Computed values

At the GFN1-xTB (tight binding) level, InN [F-43m] shows a bulk modulus of 77 GPa. Measurements on InN (wurtzite, P63mc) find a bulk modulus of 140 GPa (X-ray). At the PET-OMAD-S (machine-learned potential) level, Re2MoO9 [Cmmm] shows a bulk modulus of 181 GPa.